According to r2SCAN+rVV10, the Ag2 Cd1 Ge1 S1 Te3 (001) surface in Cm has a surface energy of 0.36 J/m2. According to r²SCAN, the Pd3 Pt2 (103) surface in I4/mmm has a surface energy of 1.75 J/m2.